Computed values

Q: What does r2SCAN+rVV10 give for BH3Se (Pmc21)?
A: The density of states effective mass for electrons is 1.4 mₑ, the effective density of states in the conduction band at 300 K is 4.2e+19 cm⁻³, the energy of the next conduction band above the lowest one is 0.00 eV, the effective mass of a hole (m*_h) is 1.9 mₑ, the hole density-of-states effective mass is 7.6 mₑ and the valence band effective density of states N_v at 300 K is 5.3e+20 cm⁻³.

Task: estimate the r2SCAN+rVV10 result for InGa4Sb5 (#160).
Answer: density of states effective mass for electrons 0.020 mₑ, effective density of states in the conduction band at 300 K 7.3e+16 cm⁻³, energy of the next conduction band above the lowest one 0.14 eV, effective mass of a hole (m*_h) 0.36 mₑ, hole density-of-states effective mass 0.81 mₑ and valence band effective density of states N_v at 300 K 1.8e+19 cm⁻³

Q: What does r2SCAN+rVV10 give for C24H10Br2F8N4 (#2)?
A: The density of states effective mass for electrons is 9.5 mₑ, the effective density of states in the conduction band at 300 K is 7.4e+20 cm⁻³, the energy of the next conduction band above the lowest one is 0.42 eV, the hole density-of-states effective mass is 20 mₑ, the valence band effective density of states N_v at 300 K is 2.3e+21 cm⁻³ and the energy offset between the first and second valence bands is 0.09 eV.

Task: estimate the r2SCAN+rVV10 result for chalconatronite (Na2Cu(CO3)2·3H2O).
Answer: density of states effective mass for electrons 8.1 mₑ, effective density of states in the conduction band at 300 K 5.7e+20 cm⁻³, CB1–CB2 separation within the CBM spin channel 0.00 eV, energy of the opposite-spin conduction band minimum above the CBM 2.61 eV, effective mass of a hole (m*_h) 18 mₑ and hole density-of-states effective mass 14 mₑ

Task: estimate the r2SCAN+rVV10 result for Cs4La3CeS8 (R-3m).
Answer: density of states effective mass for electrons 1.0 mₑ, effective density of states in the conduction band at 300 K 2.5e+19 cm⁻³, CB1–CB2 separation within the CBM spin channel 0.00 eV, energy of the opposite-spin conduction band minimum above the CBM 0.03 eV, hole density-of-states effective mass 15 mₑ and valence band effective density of states N_v at 300 K 1.5e+21 cm⁻³

Q: What does r2SCAN+U give for V2Si2O7 (#2)?
A: The density of states effective mass for electrons is 17 mₑ, the effective density of states in the conduction band at 300 K is 1.7e+21 cm⁻³, the CB1–CB2 separation within the CBM spin channel is 0.04 eV, the effective mass of a hole (m*_h) is 8.7 mₑ, the hole density-of-states effective mass is 7.0 mₑ and the valence band effective density of states N_v at 300 K is 4.6e+20 cm⁻³.

Task: estimate the r2SCAN+rVV10 result for SrCeBr6 (#15).
Answer: density of states effective mass for electrons 40 mₑ, effective density of states in the conduction band at 300 K 6.3e+21 cm⁻³, energy of the next conduction band above the lowest one 0.00 eV, effective mass of a hole (m*_h) 4.9 mₑ, in-plane effective mass of holes 10 mₑ and hole density-of-states effective mass 6.3 mₑ

Q: What does r²SCAN give for InAl2CrSe6 (#15)?
A: The density of states effective mass for electrons is 6.0 mₑ, the effective density of states in the conduction band at 300 K is 3.7e+20 cm⁻³, the CB1–CB2 separation within the CBM spin channel is 0.00 eV, the effective mass of a hole (m*_h) is 1.7 mₑ, the hole density-of-states effective mass is 4.1 mₑ and the valence band effective density of states N_v at 300 K is 2.1e+20 cm⁻³.

Q: What does r2SCAN+rVV10 give for C11H16N3O8P (#2)?
A: The density of states effective mass for electrons is 10 mₑ, the effective density of states in the conduction band at 300 K is 8e+20 cm⁻³, the energy of the next conduction band above the lowest one is 0.09 eV, the effective mass of a hole (m*_h) is 21 mₑ, the hole density-of-states effective mass is 9.6 mₑ and the valence band effective density of states N_v at 300 K is 7.4e+20 cm⁻³.

Task: estimate the r2SCAN+rVV10 result for Sm3CBr5 (#2).
Answer: density of states effective mass for electrons 3.2 mₑ, effective density of states in the conduction band at 300 K 1.4e+20 cm⁻³, energy of the next conduction band above the lowest one 0.55 eV, effective mass of a hole (m*_h) 0.98 mₑ, hole density-of-states effective mass 1.7 mₑ and valence band effective density of states N_v at 300 K 5.3e+19 cm⁻³

Task: estimate the r²SCAN result for Cs2Ni3S4 (#69).
Answer: density of states effective mass for electrons 3.9 mₑ, effective density of states in the conduction band at 300 K 1.9e+20 cm⁻³, energy of the next conduction band above the lowest one 0.17 eV, effective mass of a hole (m*_h) 3.0 mₑ, hole density-of-states effective mass 6.9 mₑ and valence band effective density of states N_v at 300 K 4.6e+20 cm⁻³

Task: estimate the r²SCAN result for InGa7As8 (#216).
Answer: density of states effective mass for electrons 0.048 mₑ, effective density of states in the conduction band at 300 K 2.6e+17 cm⁻³, energy of the next conduction band above the lowest one 0.47 eV, effective mass of a hole (m*_h) 0.39 mₑ, hole density-of-states effective mass 1.4 mₑ and valence band effective density of states N_v at 300 K 4e+19 cm⁻³